Calculated properties

| crystal | system | theory | remark | common logarithm of the forward reaction rate coefficient (per second, from the adsorbed state) at 250 °C |
|---|---|---|---|---|
| amorphous SiO2 surface with an OH density of 4.1 nm⁻² | reaction O-[C5H15N2Si]* + HfCl4 → O-HfCl3* + [C5H15N2Si]Cl at a full inhibitor layer of tris(dimethylamino)(methyl)silane (bound by SiMe(NMe2)3 + H* → SiC5H15N2* + C2H7N; 1.4 per nm²), less one molecule per cell,, 1.45 nm² cell, gas at 10 Pa | transition-state theory on ωB97M-V//r2SCAN+rVV10 | not checked against measurements; one patch of a glass that a learned potential made; the slab has a lower form; with estimated vibrations | -4.7 |